{"formula": "a regular Si-O bond near the interface of HfSiO4 on Si(001)", "case": "0.1 Å into the Si from interface 1, the upper (001) face of Si against HfSiO4, total charge 0, reaction: Si-O + HF → Si-F + H-O", "xc": "DFT-HSE06", "remark": "one path at one site in one model; an end point may not be fully relaxed; not checked against measurements", "initial-state energy, EIS, with the lone neutral site and HF in the gas phase as the energy zero [eV]": -0.18, "final-state energy on the reaction path, measured from the unreacted neutral site and isolated HF [eV]": 1.38}
{"formula": "monoclinic HfO2", "sg": "P21/c", "case": "Mg on Hf's site next to Ta on Hf's site, charge -2, spin 1/2, about C1 symmetry, nucleus: Hf with 7 O at 2.06 to 2.24 Å, 3.44 Å from the atom with the most spin", "xc": "DD-PBE0 on HSE06 geometries", "site spin magnetisation (Voronoi-cell integration) [electrons]": 0.011}
{"formula": "hydroxylated α-Al₂O₃(0001) slab carrying 15.3 bridging OH groups per square nanometre", "case": "reaction O-H* + (O)2Si(OEt)2* → (O)3Si(OEt)* + EtOH (later ligand exchange; following O-H* + Si(OEt)4 → O-Si(OEt)3* + EtOH and then O-H* + O-Si(OEt)3* → (O)2Si(OEt)2* + EtOH; the grafted Si is bonded to two O of the surface), periodic cell with a 1.37 nm² cross section", "xc": "transition-state theory on HSE06-D3(BJ)//r2SCAN+rVV10", "remark": "r2SCAN+rVV10 missed its lab check on barriers", "log₁₀[k(100 °C)/s⁻¹] for the barrier-crossing step": -2.0, "log₁₀[k(200 °C)/s⁻¹] for the barrier-crossing step": 1.2, "log₁₀[k(300 °C)/s⁻¹] for the barrier-crossing step": 3.2, "log₁₀[k(400 °C)/s⁻¹] for the barrier-crossing step": 4.7}
{"formula": "pristine Ge(100) in the p(2×2) asymmetric-dimer structure", "case": "band of the Hf-N stretch of N bonded to two C and Hf (mixed with the rock of CH3 bonded to N; symmetric N-C stretch of CH3 bonded to N; one mode per cell) at the reacting site after the step Hf(NMe2)4 → Hf(NMe2)3* + NMe2*, lateral cell size 1.3 nm²", "xc": "r2SCAN+rVV10", "remark": "not checked against measurements; the product may have lower forms", "out-of-plane IR intensity per cell [km/mol]": 0.6}
{"formula": "reactant complex of the gas-phase protolysis TaH3Cp2 + HCOOH → TaH3(HCOO)Cp + CpH", "case": "spin multiplicity 1", "xc": "ωB97X-D3(BJ)", "H-C bond distance (bond that forms during the reaction) [Å]": 2.89, "Mayer bond index of the H-C bond that the reaction creates": 0.00}
{"formula": "product complex of the gas-phase ligand exchange Co(tmeda)Cl2 + SiH(CH3)3 → CoH(tmeda)Cl + SiCl(CH3)3", "case": "quartet; tmeda: tetramethylethylenediamine", "xc": "PW6B95-D3(BJ)//ωB97X-D3(BJ)", "remark": "not checked against measurements", "ΔH(298 K) relative to separated reactants [kJ mol⁻¹]": 44.4}
{"formula": "Mg diffusion along the Σ5 (210)[001] symmetric tilt grain boundary in bcc Mo", "xc": "DFT-PBEsol", "remark": "the same calculation in r2SCAN missed its lab check", "activation energy for migration of the Mg interstitial or interstitialcy along [001] [eV]": 0.81}
{"formula": "4H-silicon carbide", "sg": "#186", "case": "(Mg_Si–Sc_Si) defect complex, 4H polytype, charge 0, spin 3/2, on the hexagonal site of Si and the quasi-cubic site of Si, about Cs symmetry, nucleus: Si with 4 C at 1.82 to 1.88 Å, 3.95 Å from the atom with the most spin, mean of 2 alike", "xc": "DD-PBE0 on HSE06 geometries", "remark": "the ground state is unsure", "site spin magnetisation (Voronoi-cell integration) [electrons]": 0.007}
{"formula": "elementary step CH₃CC* → CH₂CC* + H* on D0₂₃-type ZrAl₃(110) with Al termination", "xc": "harmonic transition-state theory on RPBE//rev-vdW-DF2", "log10 k_fwd (s⁻¹) at 200 °C": 2.1, "log10 k_fwd (s⁻¹) at 300 °C": 4.0, "log10 k_fwd (s⁻¹) at 400 °C": 5.2, "log10(k_rev/s⁻¹) at 300 °C, per site at unit coverages": 4.0}
{"formula": "aluminum nitride", "case": "(Ge_Al–Vac_N) defect complex, overall spin moment 0 μB when the defect charge is 0, 1 μB when it is -1, metastable arrangement when it is 0", "xc": "HISS", "remark": "one charge is never the lowest (negative U); such values missed their lab check", "vertical emission energy for radiative electron capture at charge state 0 [eV]": 0.46, "Franck-Condon photoionization energy for electron release from charge -1 [eV]": 2.15, "vertical photoluminescence energy for hole capture at charge -1 [eV]": 4.47, "vertical excitation energy from the VBM to the defect level, initial charge state 0 [eV]": 6.15}
{"formula": "gaseous YOCl", "case": "name: chlorooxoyttrium", "xc": "binary-encounter-Bethe (BEB) theory on G0W0 levels//ωB97X-D3(BJ)", "remark": "not checked against measurements", "⟨σ_ion v⟩ for Maxwellian electrons at kT_e = 2 eV [m³/s]": 4.9e-16, "⟨σ_ion v⟩ for Maxwellian electrons at kT_e = 3 eV [m³/s]": 3.6e-15, "⟨σ_ion v⟩ for Maxwellian electrons at kT_e = 5 eV [m³/s]": 2e-14, "⟨σ_ion v⟩ for Maxwellian electrons at kT_e = 10 eV [m³/s]": 9e-14}
{"formula": "reaction Ir(MeCp)(cod)* → Ir(cyclo[C(CH2)CHCHCHCH])(cod)* + H* on Ir(211) precovered with 7.7 O per nm²", "case": "1.82 nm² cell, cod: 1,5-cyclooctadiene", "xc": "optB88-vdW//rev-vdW-DF2", "remark": "the same calculation in rev-vdW-DF2 missed its lab check on clean surfaces' barriers; an adsorbed state may be short-lived", "barrier height from the adsorbed reactant to the transition state [eV]": 1.36}